Calculated properties

At the HSE06 level, Os on Ge's site in rutile GeO2 (P42/mnm) (charge +1, spin 3/2, about D2h symmetry, nucleus: Ge with 6 O at 1.84 to 1.91 Å, 2.94 Å from the atom with the most spin, mean of 2 alike) (remark: the ground state is unsure) shows a germanium-73 quadrupole coupling constant (QCC) of 14.6 MHz, an EFG asymmetry parameter η of 0.83, an atomic spin population (Voronoi partitioning) of 0.014 electrons, a PAW-sphere s spin population of the atom of 0.010 electrons, a p contribution to the site's PAW-sphere spin magnetisation of 0.008 electrons and a d-orbital spin population in the atom's PAW sphere of 0.001 electrons.